crystal & symmetry & system & experiment & functional & calculated band gap [eV] \\
\hline
N5 Sc1 Zr3 & Cm & - & - & r2SCAN & 1.75 \\
Be5 C1 N2 & R-3m & - & - & HSE06 & 1.92 \\
Mn3 Nb2 Sn1 & P6$_{3}$/mmc & - & - & PBEsol & 0.00 \\
ZnP4 & P21/c & - & - & HSE06 & 0.69 \\
KCaRu4P4 & P4/mmm & - & - & r2SCAN & 0.00 \\
Li6 N1 Sb1 & Cmme & - & - & r2SCAN+rVV10 & 0.22 \\
N4 O1 Sr8 & F-43m & - & - & HSE06 & 0.85 \\
KTiO2 & P41212 & - & - & HSE06 & 1.57 \\
Mo1 V1 & Pm-3m & - & - & PBEsol & 0.00 \\
Pd3 S6 Sc2 & Im-3m & - & - & HSE06 with spin-orbit coupling & 2.42 \\
Be1 Mg1 O2 & I-42d & - & - & r2SCAN & 5.55 \\
B2 F3 O3 Sb1 & P2$_{1}$ & - & - & HSE06 & 6.62 \\
Ca1 Fe2 O4 & R-3m & - & Ca1 Fe2 O4 (orthorhombic, Pnma): band gap 1.9 eV & HSE06 & 2.98 \\
Cl1 La1 O6 S1 & C2/m & no spin & - & r2SCAN+rVV10 & 3.26 \\
α-SnSe & Pnma & - & band gap 0.9 eV (Pnma, indirect) & r2SCAN+rVV10 & 0.87 \\
Br1 F5 Nb2 O2 & P-1 & - & - & HSE06 & 2.21 \\
Bi1 Cr1 O3 & R3c & - & Bi1 Cr1 O3 (C2/c): band gap 2.7 eV (approximate value) & HSE06 & 3.38 \\
Fe1 Ni2 O6 Sb1 & R3 & - & - & HSE06 & 3.29 \\
O1 V1 & C2/m & - & - & r2SCAN+U & 2.42 \\
La4 O12 Tc1 Ti2 & R-3 & - & - & r2SCAN+U & 1.76 \\
Hg1 K2 Sn1 Te4 & I-42m & - & - & HSE06 & 1.10 \\
AgHfVO5 & Pna21 & no spin & - & r2SCAN+U & 2.53 \\
Al2 As2 Ga1 Li1 Se2 & Pmc2$_{1}$ & - & - & HSE06 & 2.28 \\
ScWCu2C & I4/mmm & - & - & r2SCAN & 0.00 \\
Mo2 O5 Zn1 & P3m1 & - & - & r2SCAN+U & 0.99 \\
Co1 La1 Ni1 O6 Sr1 & I-4 & - & - & r2SCAN & 0.26 \\
Al1 Hf1 Mg1 & Cmcm & - & - & r2SCAN & 0.00 \\
B2 Ga1 Sc2 & C2/m & - & - & r2SCAN & 0.00 \\
Be4CN & R-3m & - & - & HSE06 & 0.18 \\
spinel MgAl$_{2}$Se$_{4}$ & - & - & - & HSE06 & 2.56 \\
Pd2 Ru1 Sn1 Te6 & P2$_{1}$/c & no spin & - & r2SCAN+rVV10 & 0.00 \\
Cu1 Ge2 In2 N5 & P2$_{1}$ & - & - & r2SCAN & 0.00 \\